| compound | system | theory | remark | W 4f7/2 BE (vs. E$_{F}$, one-point calibration to experiment) [eV] | W 4f7/2 core-level shift with respect to the substrate line [eV] |
|---|---|---|---|---|---|
| clean W(110) surface | surface W atom (bonded to 10 W, and to 2 C and Hf of the adsorbate; 0.1 Å above the adsorbate-free surface's top heavy atom) beside reacted HfCp2Me2 (split into C10H10Hf (on W) and 2 × CH3 (on W)), areal coverage of 0.88 per square nanometer | RPBE ΔSCF on r2SCAN+rVV10 geometries | its lab check passed, but had no case like this; other products may be lower | 31.31 | -0.08 |